Computed values

r2SCAN+rVV10 run on BaIn2BiSb [#10] finished: mean atomic volume = 36 Å³ per atom
r2SCAN run on NaLiTi2H2F12 [C2/c] finished: mean atomic volume = 12 Å³ per atom
HSE06 run on Al4GeO8 [#12] finished: mean atomic volume = 10 Å³ per atom
r2SCAN+U run on Bi4Co3IO14 [Cm] finished: calculated density = 7.90 g/cm³, energy relative to competing phases = 87 meV/atom
r2SCAN run on La5Ta2O12 [#12] finished: maximum magnetic moment on an individual atom = 0.16 μ_B, saturation magnetic polarisation Js = 0.00 T, lowest energy among non-FM spin configurations, referenced to FM = -9 meV per magnetic atom
HSE06 run on Cs3TmSb2 [Ibam] (remark: 4f levels left out) finished: calculated bandgap = 1.3 eV
r2SCAN+rVV10 run on RbSrBi6 [#225] finished: bulk modulus B = 44 GPa
r2SCAN run on rutile-type SiO2 finished: calculated density = 4.27 g/cm³, energy relative to competing phases = 143 meV/atom, cohesive energy = 6.33 eV per atom [lab value: density 4.3 g/cm³ (stishovite, approximate value), cohesive energy 1809.7 kJ/mol, or 6.252 eV per atom (stishovite, 298 K, enthalpy of atomisation from thermochemical data)]